Y2OS2 (P21/c), (001)-oriented surface, film 10.1 angstroms in thickness by GAM (remark: doubtful: it includes the strain energy of another functional's geometry) → E_surf 0.65 J/m²